Simulation summary

With PBEsol on r2SCAN geometries, we obtain for In migration by the vacancy mechanism in TiTaN2 in I41/amd (an ordered alloy, on N's site, paired with a vacancy of N) (remark: not checked against measurements; activation energies built on it missed their lab check) a migration energy along [010] of 2.34 eV, an upper bound on the 3D migration barrier of 2.42 eV and a peak energy of the highest impurity–vacancy exchange step, measured from the most strongly bound impurity–vacancy pair of 1.32 eV.
Calculations on trimolybdenum silicide in Pm-3n (Cr3Si-type phase, stretched in the [111] direction under uniaxial stress conditions) with r²SCAN yield a tensile modulus at low strain of 311 GPa.
With GGA-PBEsol, we obtain for rutile TiO2 with 2 Ga_Ti and 1 V_O per 8-f.u. cell (film orientation: (101), in-plane lattice: clamped to RuO2, space group: P1, configuration: lowest in energy found, axes: ideal rutile cell) (remark: not checked against measurements; for one orientation of the dopants; the film keeps a shear from its dopants' order) a unit cell parameter a of 4.606 Å, a b-axis length of 4.468 Å and a c-axis length of 2.985 Å.
Calculations on a Ga atom (neighbours O at 1.83, 1.85, 1.93, 1.99 and 2.18 Å; nearest metal Zn at 2.94 Å; 4.87 Å from the defect) at an O vacancy holding one H (charge 0; as H on metal; the missing O was bonded to 3 Ga; nearest metals Ga at 1.9 Å, Ga at 2.0 Å, Ga at 2.4 Å, Zn at 2.9 Å and Zn at 3.4 Å) in gallium zinc oxide (amorphous, 1 Ga per 1 Zn) with HSE06 on r2SCAN geometries (remark: not checked against measurements; a learned potential made the glass; it may ionize in a larger cell; this method's Ga and In couplings were 30 to 70% too small in two measured radicals; the isotropic part lacks core polarization; this form is never the stable one in HSE06) yield a Ga-69 isotropic HFCC of 64.8 MHz, a smallest-magnitude principal component of the ⁶⁹Ga HFC tensor of 63.9 MHz, a ⁶⁹Ga hyperfine principal value (intermediate in magnitude) of 64.3 MHz and a largest-magnitude principal value of the ⁶⁹Ga hyperfine tensor of 66.2 MHz.
Calculations on the CCHCHCHC* → CHCHCHC* + C* step on the mixed Mo/Si-terminated (110) surface of tetragonal MoSi2 with optB88-vdW//rev-vdW-DF2 (remark: the same calculation in rev-vdW-DF2 missed its lab check) yield an activation energy (E_a) relative to the adsorbed reactant state of 1.12 eV.
Calculations on the gas-phase protolysis Rh(EtCp)(cod) + HCl → Rh(cod)Cl + EtCpH (EtCpH: 1-ethylcyclopentadiene, cod: 1,5-cyclooctadiene) with PW6B95-D3(BJ)//ωB97X-D3(BJ) (remark: the same calculation in ωB97M-V missed its lab check on transition metals' reaction enthalpies) yield an enthalpy change of the reaction at 298 K of 78.1 kJ mol⁻¹.
Calculations on Al(CH3CH(CH2)CH3)2(Me-amd)* on Al–Ru-terminated RuAl(110) (Me-amd: N,N'-dimethylacetamidinate) with optB88-vdW//rev-vdW-DF2 (remark: the same calculation in rev-vdW-DF2 missed its lab check on binding energies) yield a harmonic ΔG_ads at 200 °C, 10 Pa of -0.92 eV, a harmonic ΔG_ads at 300 °C, 10 Pa of -0.55 eV and a harmonic ΔG_ads at 400 °C, 10 Pa of -0.19 eV.
With ωB97X-D3(BJ), we obtain for the gas-phase ligand-exchange reaction WHCl5 + BH3 → WH2Cl4 + BH2Cl a r_W–H (new bond in product 1) of 1.66 Å, a MBO of the newly formed W–H bond in product 1 of 0.90 and a q_W (Hirshfeld, product 1) of 0.48 e.
Calculations on the reaction CH3C(CH3)N* → CH3C(CH2)N* + H* on Ni/Si-terminated NiSi(010) (axes b < a < c) with r2SCAN+rVV10//rev-vdW-DF2 (remark: not checked against measurements) yield a ΔE_r (each adsorbed species calculated separately) of -0.32 eV.
With r2SCAN + T-matrix and Boltzmann transport, we obtain for Rh on Ga's site in β-Ga2O3 in C2/m (octahedral Ga site, neutral, 1e20 defects/cm³, averaged over directions) (remark: this method missed its lab check) a lattice thermal conductivity κ_L at 300 K for a boundary mean free path of 20 nm of 5.95 W m⁻¹ K⁻¹, a lattice thermal conductivity κ_L at 300 K for a boundary mean free path of 100 nm of 9.80 W m⁻¹ K⁻¹ and a lattice thermal conductivity κ_L at 300 K for a boundary mean free path of 1000 nm of 14.9 W m⁻¹ K⁻¹.
Calculations on randomly placed In atoms on Ir sites in Ir in Fm-3m (12.0 per 100 lattice sites, atoms at rest, averaged over directions) with LDA + Kubo-Greenwood on PBEsol geometries yield an electrical resistivity in the T → 0 limit of 53.7 μΩ·cm and a ratio of residual resistivity ρ_0 to defect content of 4.5 μΩ cm per % of sites.
With r2SCAN + one-dimensional multiphonon theory with HSE06 coupling, we obtain for Co on Mg's site in MgO in Fm-3m (net spin 3 μB at charge 0 and 2 μB at charge -1) (remark: other routes probably dominate; such values missed their lab check badly, and real capture can be far faster) a direct multiphonon electron capture cross-section at 300 K, charge state 0 of 6.5e-20 cm².